First-principles data

- (11-23) ruthenium grain boundary: r²SCAN E_GB 1.87 J/m², excess free volume 0.291 angstrom, specific resistance 0.6541 fΩ m²
- elementary silicon diffusion step along the O–Si⁴⁺–O linkage in model A of the Si(110)–SiO2 boundary with +3.2% applied strain (around site 8, Si–O–Si = 129° and 153°): PET-MAD (a learned potential) energy change ΔE of the diffusion jump -0.553 eV, diffusion barrier 0.416 eV
- amorphous Ti0.50(Si,Ge)0.50 contact to Si0.5Ge0.5 with Ge replaced by S in the film (site 8 of wide sample 3, neighbors: 4 Ti, 2 Ge): HSE06 with spin–orbit coupling segregation energy relative to the bulk -3.46 eV, shift in the Schottky barrier for electrons -0.0186 eV
- O2 on Co(0001) at +6% strain, bare: r2SCAN (VASP) activation energy for O2 dissociation 0.00 eV, energy of dissociative adsorption of O2 -5.92 eV, initial work function before O2 adsorbs 4.55 eV
- a (10-12) grain boundary in Ru with O in hole 2, in a 2-fold cell: PET-MAD (a learned potential) ΔE_seg per defect -1.23 eV, E_GB 0.163 J/m², excess free volume 0.281 angstrom
- Sb for Si in plane 1 (site 1, with 4 Si as neighbours) at a contact of amorphous Ti0.33Si0.67 on Si, sample 2: PET-MAD (a learned potential, unrelaxed) segregation energy relative to the bulk -0.414 eV
- Mo Σ3(110) twist GB + S_Mo (loose site) + S_Mo (tight site): PET-MAD (a learned potential, grain ang: 18, relaxed ang: 12) ΔE_seg per defect -1.33 eV, excess free volume 1.08 angstrom
- Σ17(530) Cu grain boundary co-doped with C (interstitial, site 2) and O (substitutional, tight site): r²SCAN ΔE_seg per defect -0.96 eV, E_GB 0.115 J/m², excess free volume 0.563 angstrom, specific resistance 0.7139 fΩ m²
- Se substituting for Si in atomic layer 2 of the interface between amorphous Ti0.50Si0.50 and Si (site 2, coordinated by 2 Ti and 3 Si, sample 14): r2SCAN (our DFT code, on VASP's structure) segregation energy relative to the bulk -2.00 eV, shift in the Schottky barrier for electrons 0.236 eV
- second structure of the Σ = 5 (310) boundary in cobalt with interstice 1 occupied by B and interstice 3 by S: PET-OMATPES (a learned potential) ΔE_seg per defect -2.00 eV, E_GB -1.52 J/m², excess free volume 1.25 angstrom
- Al for Si in plane 1 (site 2, with 2 Ti and 2 Si as neighbours) at a contact of amorphous Ti0.50Si0.50 on Si, sample 10: r²SCAN excess volume introduced by the dopant 1.67 Å^3, residual energy after dopant removal 0.00061 eV, magnitude of the residual volume change ΔV_res after dopant removal 0.046 Å^3
- In-for-Si substitution at plane 2, site 2 (4-fold coordinated by Si) in a-Ti0.50Si0.50-on-Si contact sample 25: a tunnelling model on r2SCAN (VASP, relaxed, spin orbit: False) log10(ρc [Ω·cm²]) -8.91
- Si(110)/SiO2 interfacial Al migration (charge +1, path Si⁰-Si³⁺-O, model C, entry no. 9, r(Si-Si) = 2.34 Å, θ(Si-O-Si) = 134°): PET-MAD (a learned potential) energy change ΔE of the diffusion jump -0.520 eV, diffusion barrier 0.746 eV
- Si hopping along O-Ge(for Si⁴⁺)-O at a Si(110)/SiO2 interface, model D (around 28: Si-O-Si 158° and 135°) at +3.0% strain: r2SCAN (VASP, relaxed, arrangements: 3) formation energy (reference: atom in c-Si) 2.51 eV, energy change ΔE of the diffusion jump -0.904 eV
- wide sample 8 of the Si/amorphous Ti0.50Si0.50 junction with Si replaced by S at site 2 of the film (coordination shell of 5 Ti and 1 Si): a tunnelling model on r2SCAN (VASP, relaxed) log10(ρc [Ω·cm²]) -9.11
- As replacing Si at site 5, coordinated by 8 Ti and 1 Ge, in the amorphous layer of an a-Ti0.62(Si,Ge)0.38/Si0.5Ge0.5 contact (sample 1): a tunnelling model on HSE06 with spin–orbit coupling log10(ρc [Ω·cm²]) -8.70
- oxygen on the (111) face of iridium subjected to +0.8% strain: r2SCAN (VASP) E_ads(O) at 1/4 ML -1.62 eV, O adsorption energy (θ = 1/4 → 1/2 ML) -1.43 eV, differential adsorption energy of oxygen on going from 1/2 to 1 monolayer -0.542 eV, work function at 1/4 ML relative to the clean surface 0.45 eV, O–surface stretching frequency at 1/4 ML 473 1/cm
- Ga-doped a-Ti0.50Ge0.50/Ge contact (sample 1, dopant on Ge site 7 in the film, coordination 7 Ti + 1 Ge): a tunnelling model on r2SCAN (VASP, relaxed, datasets: semicore) log10(ρc [Ω·cm²]) -9.11
- Σ3(111) GB in W with Si segregated to the large-volume substitutional site: PET-MAD (a learned potential) ΔE_seg per defect -1.63 eV, excess free volume 0.914 angstrom
- As hopping along Sn(for Si¹⁺)-Si¹⁺-O at a Si(110)/SiO2 interface, model A (entry 29: Si-Si 2.38 Å, Si-O-Si 143°) at -1.2% strain: PET-MAD (a learned potential) formation energy (reference: atom in c-Si) 2.72 eV, energy change ΔE of the diffusion jump 1.10 eV
- insertion reaction of CFI with the H3Si–OH σ bond: CCSD(T) at the basis limit binding energy E_b of the complex 8.00 kJ mol⁻¹, barrier to insertion 16.68 kJ mol⁻¹, net energy change from reactants to products -160.10 kJ mol⁻¹
- B hopping along Si⁰-Si³⁺-O at a rough Si(001)/SiO2 interface (entry 61: Si-Si 2.32 Å, Si-O-Si 171°): PET-MAD (a learned potential) energy change ΔE of the diffusion jump -0.593 eV, diffusion barrier 0.855 eV
- Ru (11-22) GB with S_i (site 2) + V_Ru (loose site): PET-MAD (a learned potential, grain ang: 16, relaxed ang: 12) ΔE_seg per defect -1.33 eV, E_GB 0.248 J/m², excess free volume 0.646 angstrom
- C-doped Mo Σ17(410) grain boundary (structure II, small-volume substitutional site): LDA (Quantum ESPRESSO, on a learned potential's structure) ΔE_seg per defect -2.73 eV, E_GB 1.16 J/m²
- (10-13) grain boundary in Ru with interstitial C at site 1: PET-MAD (a learned potential) ΔE_seg per defect -0.978 eV, E_GB -0.0805 J/m², excess free volume 0.264 angstrom
- a (10-13) grain boundary in Ru with O in hole 1 and C in hole 3: PET-MAD (a learned potential) ΔE_seg per defect -0.679 eV, E_GB -0.354 J/m², excess free volume 0.648 angstrom
- molecular H2FSi-OH: CCSD(T) (PySCF, jul-cc-pV(D+d)Z) Si–O bond dissociation energy 5.215 eV, energy change on reaction with one CF radical -2.289 eV
- insertion reaction of GaBr with the H3Si–SnH3 σ bond: MP2 (Psi4) barrier to insertion 113.32 kJ mol⁻¹, net energy change from reactants to products -34.73 kJ mol⁻¹, triplet energy of the inserting species relative to its singlet 335.18 kJ mol⁻¹
- Sn-doped a-Ti0.62Si0.38/Si contact (sample 4, dopant on Si site 6 in the film, coordination 6 Ti + 3 Si): PET-MAD (a learned potential, unrelaxed) segregation energy relative to the bulk 1.76 eV
- Σ5 twist (100) grain boundary in Cu with S in hole 1 and O in hole 2 and O for its tight atom: PET-MAD (a learned potential) ΔE_seg per defect -0.222 eV, E_GB 0.487 J/m², excess free volume 1.18 angstrom
- Σ17(223) boundary in copper with one Si atom inserted in cavity 1 and another in cavity 3: PET-MAD (a learned potential) ΔE_seg per defect -0.0301 eV, E_GB 0.676 J/m², excess free volume 1.02 angstrom
- oxygen on Pt(111) at +1.5% strain: BEEF-vdW (Quantum ESPRESSO) E_ads(O) at 1/4 ML -1.19 eV, O adsorption energy (θ = 1/4 → 1/2 ML) -0.719 eV, differential adsorption energy of oxygen on going from 1/2 to 1 monolayer 0.228 eV, work function at 1/4 ML relative to the clean surface 0.23 eV